DFT results

Compound	Space group	Case	Method	Remark	Result
Cs3PS3	R3m	+1.5% strain applied along the [1-100] axis	LDA	-	volume 31 Å³ per atom
3R-niobium diselenide	-	-	rVV10	-	density of states within about 0.2 eV of the Fermi level 0.994 states/eV per atom; mean Fermi velocity 2.237 10⁵ m/s
Sc3Bi2AgSe8 (scandium bismuth silver selenide)	R3m	-	HSE06	-	theoretical band gap 1.7 eV
SnAg2BaS3Se	P1	-	SOGGA	-	energy of formation -0.7 eV per atom
ZnScAsSe	R3m	-	optB88-vdW	without LO-TO splitting	top optical phonon 268 cm⁻¹
NaAsSe3	C2/m	-	r2SCAN	-	energy of formation -0.4 eV per atom
RbCsTeF6	P3	(0001) plane strained biaxially by +0.5%	PBEsol	-	theoretical band gap 4.6 eV
CdPb4S3Se2	I4mm	-	rev-vdW-DF2	doubtful: the gap is so narrow that the bands may be crossed or inverted	theoretical smallest direct gap 0.525 eV
SnCdPAs	I2_12_12_1	-	r2SCAN	-	hole mass (harmonic mean over directions) 0.078 m_e; shear modulus (Hill average) 28.66 GPa; Young's modulus (Hill average) 74.18 GPa; Poisson's ratio (Hill average) 0.294; longitudinal speed of sound in a polycrystal 4.347 km/s
La4Ge2Br3Cl	Cm	-	PET-MAD-S 1.6+D3(BJ) (machine-learned potential)	-	shear modulus (Hill average) 17.44 GPa; Young's modulus (Hill average) 42.72 GPa; Poisson's ratio (Hill average) 0.224
inverse perovskite InSc3N	-	-1.2% strain applied along the [110] axis	HISS	-	density of states within about 0.2 eV of the Fermi level 0.409 states/eV per atom; energy relative to the unstrained cell 1.880 meV/atom; uniaxial stress, positive in tension -2.894 GPa
Cu2SiS3	Cmc2_1	+1% strain applied along the [100] axis	SevenNet-l3i5 (machine-learned potential)	-	volume 18 Å³ per atom
HfSeH2	I4mm	-	GLLB-SC	-	hole mass (harmonic mean over directions) 0.280 m_e
perovskite lanthanum lutetium oxide	-	(001) plane strained biaxially by +2%	r2SCAN	-	lowest optical phonon at the zone centre (negative if imaginary) 77.53 cm⁻¹; mean electronic relative permittivity 4.335; long-wavelength refractive index (mean over directions) 2.082
BaSrSn2Se4 (barium strontium tin selenide)	P2/m	-	PBEsol	-	elastic Debye temperature 230.6 K
In2PSb	Cm	-	r2SCAN+SOC	-	energy of formation -0.3 eV per atom